r2SCAN gives Co6Rh in C2/m an average nearest-neighbor distance at the 12-coordinate Rh site of 2.563 angstrom.